DFT results

Calculations on ZnBeS₂ in Pca2₁ with r²SCAN, without spin-orbit coupling, over all directions yield an electron band mass of 0.48 m0.

With r²SCAN+rVV10, we obtain for Ti₃Te₂S₄ in R3̄m a magnetic moment of 0.00 μB per atom.

Calculations on Ba6HfO8 in Fm-3m with r2SCAN yield a ρ of 6.02 g/cm^3, an energy relative to competing phases of 67 meV/atom and an E_coh of 5.76 eV/atom.

With r²SCAN+rVV10, we obtain for Va_Mg⁰ in Mg₃Se₂S in C2 (Mg-rich) a ΔE_f of 5.81 eV.

Calculations on Y₂ScN₃ in P3̄m1 with r²SCANh yield a theoretical E_g of 1.01 eV.

Calculations on RbBa₂ReO₆ in P2₁/c with r2SCAN yield a heat of formation of -2.46 eV/atom.

Calculations on CaCdFeGaO₅ in P2₁2₁2₁ with r²SCAN+U yield a theoretical E_g of 1.88 eV.

With r²SCAN+U, we obtain for Cu₅AuGe₅BO₁₈ in P1 a volume of 16.4 Å^3/atom.

With r²SCAN+D4, we obtain for 1T-niobium ditelluride in P3̄m1 a heat of formation of -0.52 eV/atom.

With r2SCAN, we obtain for Fe₆Ga₂B in P6̄2m a volume of 11.6 Å^3/atom.

Calculations on La3OsIr2In3 in P-62m with r2SCAN yield a compression modulus of 101 GPa.

With r2SCAN, we obtain for BaEr₃Co₇Si₇ in P4/nmm a ρ of 7.17 g/cm^3, an energy relative to competing phases of 2 meV/atom and a N(E_F) of 0.41 per eV per atom.